Calculated properties

formula	system	theory	remark	log10 of the desorption rate constant in s⁻¹ (200 °C)	log10 of the desorption rate constant in s⁻¹ (300 °C)	log10 of the desorption rate constant in s⁻¹ (400 °C)
CH3NCCH2 adsorbate on Al/Cu-terminated η2-CuAl(001) slab (axes b < c < a)	-	detailed balance with unit sticking on rev-vdW-DF2	this method missed its lab check on binding energies	-9.8	-4.8	-1.3
Ni(acac)2 adsorbed on Al-terminated NiAl(100)	acac: acetylacetonate	detailed balance with unit sticking on RPBE//rev-vdW-DF2	the same calculation in rev-vdW-DF2 missed its lab check on binding energies	-19.4	-12.2	-7.3